Simulation summary

We ran GGA-PBEsol on Ni8Ge5Si3 (Pm) and found that its theoretical band gap Eg is 0.00 eV.